DFT-HSE06 run on SrMgAu2 in P4/mmm finished: mean density of states in a window of roughly ±0.2 eV centred on E_F = 0.384 states/eV per atom